First-principles data

At the r2SCAN+rVV10 level, Hf(NEtMe)4 adsorbed on amorphous SiO2 with 4.1 Si-CH3 per nm² (coverage 0.69 per nm², intact) (remark: one small patch, and a learned potential made the glass) shows an E_def(surface) of 0.02 eV, a deformation energy of the adsorbate of 0.13 eV, an interaction term of the adsorption energy, with adsorbate and surface in their deformed geometries of -1.01 eV and an E_c^nl contribution to E_ads of -0.77 eV.